r²SCAN gives tetragonal PtSrGe2Si (space group I4mm, #107) a real part of the dielectric constant at a wavelength of 633 nm of -2.5 and an imaginary part of the dielectric function at 633 nm of 14.

r²SCAN gives tetragonal RhTiSr (space group P4/nmm, #129) a real part of the dielectric constant at a wavelength of 633 nm of 0.94 and an imaginary part of the dielectric function at 633 nm of 15.

r²SCAN predicts that Zr2NiSn (space group P21/m) has a real part of the dielectric constant at a wavelength of 633 nm of 2.5 and an imaginary part of the dielectric function at 633 nm of 13.

r²SCAN gives La2Pt4Ga3P (space group P-4m2) a real part of the dielectric constant at a wavelength of 633 nm of -4.0 and an imaginary part of the dielectric function at 633 nm of 12.

r²SCAN gives tetragonal ordered Mg0.75Zn0.25Ga3 (space group P4/mmm, #123) a real part of the dielectric constant at a wavelength of 633 nm of -49 and an imaginary part of the dielectric function at 633 nm of 20.

r²SCAN predicts that orthorhombic AlCrGe (space group Fdd2, #43) has a real part of the dielectric constant at a wavelength of 633 nm of 12 and an imaginary part of the dielectric function at 633 nm of 18.

r²SCAN predicts that cubic ordered Sr0.5Ca0.5Zn2 (space group F-43m, #216) has a real part of the dielectric constant at a wavelength of 633 nm of -15 and an imaginary part of the dielectric function at 633 nm of 7.8.

r2SCAN+rVV10 gives orthorhombic Sn2AuSb2 (space group Pbam, #55) a real part of the dielectric constant at a wavelength of 633 nm of -19 and an imaginary part of the dielectric function at 633 nm of 29.

r²SCAN predicts that tetragonal Al5ZrY4 (space group P4/mmm, #123) has a real part of the dielectric constant at a wavelength of 633 nm of -1.6 and an imaginary part of the dielectric function at 633 nm of 30.

r²SCAN gives YPtAl6 (space group P4/mmm) a real part of the dielectric constant at a wavelength of 633 nm of -0.22 and an imaginary part of the dielectric function at 633 nm of 25.

r²SCAN gives monoclinic Au9Pt3La (space group C2/m, #12) a real part of the dielectric constant at a wavelength of 633 nm of -2.2 and an imaginary part of the dielectric function at 633 nm of 22.

r²SCAN predicts that monoclinic BeNi2Sc2 (space group C2/c, #15) has a real part of the dielectric constant at a wavelength of 633 nm of -3.4 and an imaginary part of the dielectric function at 633 nm of 16.